{"formula": "La₂GaSn", "sg": "P2₁/m", "xc": "r2SCAN", "ΔEf [eV/atom]": -0.8}
{"formula": "La₂PdPtSn₄", "sg": "Pm", "xc": "r2SCAN", "resistivity–mean free path product along the worst axis [×10⁻¹⁶ Ω m²]": 34.8}
{"formula": "TlBa2LaF8", "sg": "I-4m2", "xc": "r2SCAN", "minimum La–F interatomic distance [Å]": 2.46, "minimum Ba–F interatomic distance [Å]": 2.68, "minimum Tl–F interatomic distance [Å]": 2.80}
{"formula": "RbCdTiCl6", "sg": "Cc", "xc": "r2SCAN+U+rVV10", "average volume per atom [Å³ per atom]": 30}
{"formula": "ZrTa2P", "sg": "Cmcm", "xc": "r2SCAN", "principal EFG component Vzz at the Zr site [×10²¹ V/m²]": 4.98, "Zr quadrupolar asymmetry parameter ηQ": 0.99, "absolute value of the nuclear quadrupole coupling constant of zirconium [MHz]": 21.2, "highest nuclear quadrupole resonance frequency of zirconium [MHz]": 5.62, "principal EFG component Vzz at the Ta site [×10²¹ V/m²]": -14.6, "Ta quadrupolar asymmetry parameter ηQ": 0.84}
{"formula": "Cu₂Zn₃Ga", "sg": "C2/m", "xc": "r2SCAN", "reflectance dip wavelength [nm]": 670, "reflectivity at the dip [%]": 62}
{"formula": "KLaMnWO₆", "sg": "P2₁", "xc": "r2SCAN+U", "absolute value of the nuclear quadrupole coupling constant of lanthanum [MHz]": 52.5, "highest nuclear quadrupole resonance frequency of lanthanum [MHz]": 11.2, "principal EFG component Vzz at the Mn site [×10²¹ V/m²]": -0.57, "Mn quadrupolar asymmetry parameter ηQ": 0.15, "absolute value of the nuclear quadrupole coupling constant of manganese [MHz]": 4.53, "highest nuclear quadrupole resonance frequency of manganese [MHz]": 1.35}
{"formula": "Ba₄HfRu₃O₁₂", "sg": "R3̄m", "xc": "r2SCAN", "conduction-band effective mass [m₀]": 4.50}